First-principles data

DFT-PBE run on (001) Ti₃CN₂ surface in Immm, 9.1 Å film finished: average distance from each atom to its closest neighbor = 2.069 Å, film thickness measured between the outermost atomic centers = 7.465 Å, shortest interatomic distance = 2.022 Å
DFT-PBEsol run on (001) ScAlN₂ surface in I4₁/amd, 8.3 Å film finished: average distance from each atom to its closest neighbor = 2.046 Å, film thickness measured between the outermost atomic centers = 6.462 Å, shortest interatomic distance = 1.911 Å